Computed values

Calculations on AlBAs₂ (R3m, no. 160) with CAM-B3LYP yield a calculated VBM–CBM gap of 4.09 eV.
With PBEsol, we obtain for FrScS₂ (P6₃/mmc, no. 194) a CBM effective mass of 0.49 m_0.
With HSE06, we obtain for AlSiCN (P3m1) (-0.8% uniaxial strain along [11-20]) a calculated E_g^dir of 5.394 eV.
Calculations on VMo (P4/nmm, no. 129) with r²SCAN yield an atomic volume of 14.4 Å^3/atom.